Crystal; Symmetry; Theory; Result
triclinic rubidium thallium titanium iodide (RbTl2TiI6); P1; r2SCAN+U+rVV10; site-resolved magnetic moment (Ti) 0.97 Bohr magnetons
orthorhombic manganese cobalt ruthenium arsenide (Mn3Co2RuAs3); Amm2; r²SCAN; "site-resolved magnetic moment (Co) 0.74 Bohr magnetons; site-resolved magnetic moment (Ru) 0.11 Bohr magnetons"
CeAmCl6; P-6; r2SCAN+U; "site-resolved magnetic moment (Ce) 0.96 Bohr magnetons; site-resolved magnetic moment (Am) 5.86 Bohr magnetons"
hexagonal Am(BF4)3; P6_3/m; r²SCAN; site-resolved magnetic moment (Am) 5.52 Bohr magnetons
monoclinic niobium vanadium selenide (NbVSe5); P2_1/m; r2SCAN+rVV10; "site-resolved magnetic moment (Nb) 0.06 Bohr magnetons; site-resolved magnetic moment (V) 1.58 Bohr magnetons"
tetragonal intermetallic Co4NiPt4; I4/mmm; r²SCAN; "site-resolved magnetic moment (Co) 2.13 Bohr magnetons; site-resolved magnetic moment (Ni) 0.87 Bohr magnetons; site-resolved magnetic moment (Pt) 0.37 Bohr magnetons"
monoclinic thallium silver neptunium bromide (Tl2AgNpBr8); P2/m; r2SCAN+U; site-resolved magnetic moment (Np) 3.01 Bohr magnetons
CuCr4Se8; F-43m; r²SCAN; "site-resolved magnetic moment (Cu) -0.13 Bohr magnetons; site-resolved magnetic moment (Cr) 2.76 Bohr magnetons"